| crystal | system | theory | remark | result |
|---|---|---|---|---|
| amorphous gallium zinc oxide with an atomic Ga:Zn ratio of 5:1 | O atom (bonded to 2 Ga; 2.30 Å from the defect) at an O vacancy holding one H (charge +1; as H on metal; the missing O was bonded to 3 Ga; nearest metals Ga at 1.8 Å, Ga at 2.1 Å, Ga at 2.9 Å, Ga at 3.1 Å and Ga at 3.7 Å) | DFT-r2SCAN | such values missed their lab check; a learned potential made the glass; includes a lasting rearrangement of the glass | quadrupole coupling C_Q of ¹⁷O -6.39 MHz; field-gradient asymmetry η 0.73 |
| amorphous indium zinc oxide with an atomic In:Zn ratio of 1:5 | O atom (bonded to 1 In and 3 Zn; 2.90 Å from the defect) at an O vacancy with one H 3.5 Å away (charge -1; as H on metal; the missing O was bonded to 1 In and 3 Zn; the metals nearest to the vacant site are In at 1.6 Å, Zn at 1.9 Å, Zn at 2.6 Å, Zn at 2.6 Å and Zn at 3.0 Å) | HSE06 on r2SCAN geometries | such values missed their lab check; a learned potential made the glass; metals trap two of the electrons, and in HSE06 such forms are almost never as stable as charge +1; includes a lasting rearrangement of the glass | quadrupole coupling C_Q of ¹⁷O 2.59 MHz |
| amorphous indium gallium oxide with an atomic In:Ga ratio of 2:1 | O atom (of a hydroxyl; neighbours Ga at 1.93 Å (which has 5 O), In at 2.21 Å (6 O), Ga at 2.34 Å (5 O); H at 0.983 Å; 0.98 Å from the defect) at interstitial H (charge +1; as a hydroxyl; nearest metals Ga at 2.4 Å, In at 2.6 Å, Ga at 2.8 Å, Ga at 2.9 Å and In at 3.0 Å) | LAK on r2SCAN geometries | such values missed their lab check; a learned potential made the glass; the sign means little, as η is near 1 | quadrupole coupling C_Q of ¹⁷O -5.48 MHz; field-gradient asymmetry η 0.89 |
| amorphous phase of In-Ga-Zn-O with 1:1:2 cation stoichiometry | O atom (bonded to 2 In and 2 Zn; to 2 In and 1 Zn without the defect; 1.81 Å from the defect) at an O vacancy (charge +2; the missing O was bonded to 2 In and 2 Zn; nearest metals Zn at 1.8 Å, In at 2.3 Å, In at 2.3 Å, Zn at 2.8 Å and Ga at 3.3 Å) | HSE06 on r2SCAN geometries | such values missed their lab check; a learned potential made the glass; the sign means little, as η is near 1 | quadrupole coupling C_Q of ¹⁷O 2.52 MHz |
| amorphous InGaZnO4 (cooled at 3 K/ps) | O atom (bonded to 2 Ga and 1 Zn; 3.33 Å from the defect) at interstitial H (charge +1; as a hydroxyl; nearest metals Ga at 2.4 Å, Zn at 2.5 Å, In at 2.6 Å, In at 3.1 Å and Zn at 3.1 Å) | LAK on r2SCAN geometries | such values missed their lab check; a learned potential made the glass | quadrupole coupling C_Q of ¹⁷O 4.62 MHz |
| amorphous In-Zn oxide (In:Zn = 1:1) | O atom (bonded to 2 In and 2 Zn; 3.38 Å from the defect) at interstitial H (charge -1; as H on metal; nearest metals Zn at 1.7 Å, Zn at 1.8 Å, Zn at 2.8 Å, Zn at 3.1 Å and In at 3.5 Å) | DFT-r2SCAN | such values missed their lab check; a learned potential made the glass; usually not the lowest form at this charge | quadrupole coupling C_Q of ¹⁷O 2.03 MHz; field-gradient asymmetry η 0.73 |
| amorphous indium zinc oxide with an atomic In:Zn ratio of 2:1 | O atom (bonded to 3 In and 1 Zn; 3.82 Å from the defect) at an O vacancy with one H 2.8 Å away (charge -1; as H on metal; the missing O was bonded to 3 In; the metals nearest to the vacant site are In at 1.4 Å, Zn at 2.0 Å, Zn at 2.4 Å, In at 2.5 Å and Zn at 3.2 Å) | DFT-r2SCAN | such values missed their lab check; a learned potential made the glass; the structure isn't a minimum in HSE06; it may ionize in a larger cell; metals trap two of the electrons, and in HSE06 such forms are almost never as stable as charge +1 | quadrupole coupling C_Q of ¹⁷O 1.40 MHz; field-gradient asymmetry η 0.89 |
| amorphous phase of In-Ga-Zn-O with 1:3:2 cation stoichiometry | O atom (of a hydroxyl; neighbours Ga at 1.98 Å (which has 3 O), Ga at 2.14 Å (5 O), In at 2.26 Å (5 O); H at 0.973 Å; 0.97 Å from the defect) at interstitial H (charge -1; as a hydroxyl; nearest metals Ga at 2.4 Å, Ga at 2.7 Å, Ga at 2.7 Å, Zn at 2.7 Å and Zn at 2.7 Å) | DFT-r2SCAN | such values missed their lab check; a learned potential made the glass; metals trap two of the electrons, and in HSE06 such forms are almost never as stable as charge +1; includes a lasting rearrangement of the glass | quadrupole coupling C_Q of ¹⁷O -5.67 MHz; field-gradient asymmetry η 0.44 |
| amorphous indium gallium oxide with an atomic In:Ga ratio of 1:5 | O atom (bonded to 3 Ga; 3.72 Å from the defect) at an O vacancy holding one H (charge +1; as H on metal; the missing O was bonded to 3 Ga; nearest metals Ga at 1.9 Å, Ga at 2.1 Å, Ga at 2.4 Å, Ga at 3.4 Å and Ga at 3.6 Å) | LAK on r2SCAN geometries | such values missed their lab check; a learned potential made the glass; includes a lasting rearrangement of the glass | quadrupole coupling C_Q of ¹⁷O 6.72 MHz |
| amorphous indium gallium oxide with an atomic In:Ga ratio of 1:2 | O atom (bonded to 1 In and 2 Ga at 1.81 to 2.28 Å) (the lower in coupling of 2 such), defect-free quenched configuration #8 | DFT-r2SCAN | such values missed their lab check; a learned potential made the glass | quadrupole coupling C_Q of ¹⁷O 4.69 MHz; field-gradient asymmetry η 0.61 |
| amorphous indium zinc oxide with an atomic In:Zn ratio of 1:2 | O atom (of a hydroxyl; neighbours Zn at 1.88 Å (which has 4 O), In at 2.13 Å (5 O); H at 1.016 Å; 1.02 Å from the defect) at interstitial H (charge +1; as a hydroxyl; nearest metals Zn at 2.3 Å, In at 2.7 Å, Zn at 2.8 Å, In at 2.9 Å and Zn at 3.0 Å) | LAK on r2SCAN geometries | such values missed their lab check; a learned potential made the glass; includes a lasting rearrangement of the glass; the sign means little, as η is near 1 | quadrupole coupling C_Q of ¹⁷O -4.38 MHz; field-gradient asymmetry η 0.82 |
| amorphous phase of In-Ga-Zn-O with 5:1:6 cation stoichiometry | O atom (bonded to 4 In at 2.09 to 2.37 Å), defect-free quenched configuration #7 | HSE06 on r2SCAN geometries | such values missed their lab check; a learned potential made the glass | quadrupole coupling C_Q of ¹⁷O 2.99 MHz |
| amorphous phase of In-Ga-Zn-O with 2:1:2 cation stoichiometry | O atom (bonded to 2 Ga and 2 Zn; 3.93 Å from the defect) at an O vacancy with one H 2.3 Å away (charge -1; as H on metal; the missing O was bonded to 2 In and 1 Zn; the metals nearest to the vacant site are In at 1.6 Å, In at 1.8 Å, Zn at 2.3 Å, Zn at 2.8 Å and Zn at 3.3 Å) | DFT-r2SCAN | such values missed their lab check; a learned potential made the glass; metals trap two of the electrons, and in HSE06 such forms are almost never as stable as charge +1 | quadrupole coupling C_Q of ¹⁷O 1.49 MHz; field-gradient asymmetry η 0.13 |
| amorphous phase of In-Ga-Zn-O with 4:2:3 cation stoichiometry | O atom (bonded to 2 In and 2 Zn; 2.99 Å from the defect) at an O vacancy holding one H (charge -1; as H on metal; the missing O was bonded to 2 In and 2 Zn; nearest metals In at 1.7 Å, In at 2.1 Å, Zn at 2.3 Å, Zn at 2.3 Å and In at 3.2 Å) | HSE06 on r2SCAN geometries | such values missed their lab check; a learned potential made the glass; metals trap two of the electrons, and in HSE06 such forms are almost never as stable as charge +1 | quadrupole coupling C_Q of ¹⁷O -0.67 MHz |
| amorphous indium zinc oxide with an atomic In:Zn ratio of 5:1 | O atom (bonded to 4 In; 2.88 Å from the defect) at an O vacancy holding two H (charge 0; as two H on metals; the missing O was bonded to 3 In; nearest metals In at 2.0 Å, In at 2.1 Å, In at 2.2 Å, In at 3.3 Å and Zn at 3.3 Å) | DFT-r2SCAN | such values missed their lab check; a learned potential made the glass | quadrupole coupling C_Q of ¹⁷O -3.25 MHz; field-gradient asymmetry η 0.57 |
| non-crystalline In₂O₃ | O atom (bonded to 4 In; 2.48 Å from the defect) at an O vacancy holding one H (charge -1; as H on metal; the missing O was bonded to 3 In; nearest metals In at 1.7 Å, In at 1.9 Å, In at 2.2 Å, In at 3.3 Å and In at 3.7 Å) | HSE06 on r2SCAN geometries | such values missed their lab check; a learned potential made the glass; the structure isn't a minimum in HSE06; it may ionize in a larger cell; metals trap two of the electrons, and in HSE06 such forms are almost never as stable as charge +1 | quadrupole coupling C_Q of ¹⁷O 0.94 MHz |
| amorphous In-Ga-Zn oxide (In:Ga:Zn = 10:1:1) | O atom (bonded to 4 In at 2.09 to 2.39 Å), defect-free, quenched sample 7 | DFT-r2SCAN | such values missed their lab check; a learned potential made the glass | quadrupole coupling C_Q of ¹⁷O -1.84 MHz; field-gradient asymmetry η 0.43 |
| non-crystalline Ga₂O₃ | O atom (bonded to 3 Ga at 1.84 to 1.94 Å) (the highest in coupling of 3 such), defect-free quenched configuration #5 | HSE06 on r2SCAN geometries | such values missed their lab check; a learned potential made the glass | quadrupole coupling C_Q of ¹⁷O 4.58 MHz |
| amorphous In-Ga-Zn oxide (In:Ga:Zn = 2:3:1) | O atom (bonded to 2 Ga and 1 Zn; 3.16 Å from the defect) at an O vacancy (charge +2; the missing O was bonded to 1 In, 2 Ga and 1 Zn; nearest metals Zn at 2.2 Å, Ga at 2.3 Å, Ga at 2.3 Å, In at 2.5 Å and Ga at 3.3 Å) | HSE06 on r2SCAN geometries | such values missed their lab check; a learned potential made the glass; includes a lasting rearrangement of the glass | quadrupole coupling C_Q of ¹⁷O 5.73 MHz |
| amorphous gallium zinc oxide with an atomic Ga:Zn ratio of 1:1 | O atom (bonded to 1 Ga and 2 Zn; 2.90 Å from the defect) at an O vacancy holding one H (charge -1; as H on metal; the missing O was bonded to 2 Ga and 1 Zn; nearest metals Ga at 1.2 Å, Ga at 1.7 Å, Zn at 2.7 Å, Ga at 3.5 Å and Zn at 3.6 Å) | HSE06 on r2SCAN geometries | such values missed their lab check; a learned potential made the glass; metals trap two of the electrons | quadrupole coupling C_Q of ¹⁷O 4.84 MHz |
| amorphous gallium zinc oxide with an atomic Ga:Zn ratio of 1:5 | O atom (bonded to 4 Zn; 3.50 Å from the defect) at interstitial H (charge -1; as a hydroxyl; nearest metals Zn at 2.3 Å, Zn at 2.5 Å, Zn at 2.8 Å, Zn at 3.0 Å and Zn at 3.4 Å) | DFT-r2SCAN | such values missed their lab check; a learned potential made the glass; metals trap two of the electrons, and in HSE06 such forms are almost never as stable as charge +1; includes a lasting rearrangement of the glass | quadrupole coupling C_Q of ¹⁷O 3.72 MHz; field-gradient asymmetry η 0.38 |
| amorphous In-Ga-Zn oxide (In:Ga:Zn = 3:1:1) | O atom (bonded to 2 In and 1 Zn at 1.92 to 2.22 Å), defect-free, quenched sample 5 | DFT-r2SCAN | such values missed their lab check; a learned potential made the glass | quadrupole coupling C_Q of ¹⁷O 5.45 MHz; field-gradient asymmetry η 0.32 |
| amorphous In-Ga-Zn oxide (In:Ga:Zn = 1:3:6) | O atom (bonded to 2 Ga and 2 Zn; 3.55 Å from the defect) at interstitial H (charge -1; as a hydroxyl; nearest metals Ga at 2.3 Å, Zn at 2.3 Å, Zn at 2.6 Å, Zn at 2.7 Å and Zn at 2.8 Å) | HSE06 on r2SCAN geometries | such values missed their lab check; a learned potential made the glass; metals trap two of the electrons, and in HSE06 such forms are almost never as stable as charge +1 | quadrupole coupling C_Q of ¹⁷O -2.24 MHz |
| amorphous indium gallium oxide with an atomic In:Ga ratio of 1:1 | O atom (neighbours Ga at 1.87 Å (which has 4 O), Ga at 1.99 Å (5 O), In at 2.06 Å (4 O); 3.91 Å from the defect) at an O vacancy (charge 0; the missing O was bonded to 3 Ga; nearest metals Ga at 1.4 Å, Ga at 1.9 Å, Ga at 2.3 Å, In at 3.4 Å and Ga at 3.7 Å) | DFT-r2SCAN | such values missed their lab check; a learned potential made the glass | quadrupole coupling C_Q of ¹⁷O 5.28 MHz; field-gradient asymmetry η 0.36 |
| amorphous indium zinc oxide with an atomic In:Zn ratio of 1:3 | O atom (bonded to 2 In and 2 Zn; 1.75 Å from the defect) at interstitial H (charge -1; as a hydroxyl; nearest metals Zn at 2.5 Å, In at 2.5 Å, Zn at 2.6 Å, In at 2.7 Å and Zn at 2.7 Å) | HSE06 on r2SCAN geometries | such values missed their lab check; a learned potential made the glass; it may ionize in a larger cell; metals trap two of the electrons, and in HSE06 such forms are almost never as stable as charge +1 | quadrupole coupling C_Q of ¹⁷O 2.36 MHz |
| amorphous phase of In-Ga-Zn-O with 1:4:1 cation stoichiometry | O atom (bonded to 1 In and 2 Ga; 3.56 Å from the defect) at interstitial H (charge -1; as a hydroxyl; nearest metals Ga at 2.5 Å, Ga at 2.7 Å, In at 2.7 Å, In at 2.7 Å and Zn at 2.8 Å) | DFT-r2SCAN | such values missed their lab check; a learned potential made the glass; metals trap two of the electrons, and in HSE06 such forms are almost never as stable as charge +1; includes a lasting rearrangement of the glass | quadrupole coupling C_Q of ¹⁷O 4.37 MHz; field-gradient asymmetry η 0.49 |
| amorphous phase of In-Ga-Zn-O with 3:2:1 cation stoichiometry | O atom (bonded to 2 In and 1 Ga; 3.99 Å from the defect) at interstitial H (charge +1; as a hydroxyl; nearest metals Ga at 2.4 Å, In at 2.6 Å, Ga at 2.7 Å, Ga at 2.7 Å and In at 3.2 Å) | HSE06 on r2SCAN geometries | such values missed their lab check; a learned potential made the glass; the sign means little, as η is near 1 | quadrupole coupling C_Q of ¹⁷O 5.41 MHz |
| amorphous gallium zinc oxide with an atomic Ga:Zn ratio of 1:2 | O atom (bonded to 1 Ga and 2 Zn; 1.60 Å from the defect) at interstitial H (charge +1; as a hydroxyl; nearest metals Zn at 2.2 Å, Ga at 2.5 Å, Zn at 2.5 Å, Zn at 2.9 Å and Ga at 3.0 Å) | DFT-r2SCAN | such values missed their lab check; a learned potential made the glass | quadrupole coupling C_Q of ¹⁷O 3.28 MHz; field-gradient asymmetry η 0.87 |
| amorphous phase of In-Ga-Zn-O with 2:1:3 cation stoichiometry | O atom (bonded to 2 In, 1 Ga and 1 Zn at 1.83 to 2.35 Å), defect-free quenched configuration #7 | DFT-r2SCAN | such values missed their lab check; a learned potential made the glass | quadrupole coupling C_Q of ¹⁷O -2.85 MHz; field-gradient asymmetry η 0.60 |
| amorphous indium gallium oxide with an atomic In:Ga ratio of 3:1 | O atom (bonded to 3 In; 3.63 Å from the defect) at an O vacancy (charge +2; the missing O was bonded to 3 In and 1 Ga; nearest metals In at 2.0 Å, In at 2.0 Å, Ga at 2.2 Å, In at 2.6 Å and Ga at 3.7 Å) | LAK on r2SCAN geometries | such values missed their lab check; a learned potential made the glass; the sign means little, as η is near 1 | quadrupole coupling C_Q of ¹⁷O -2.89 MHz |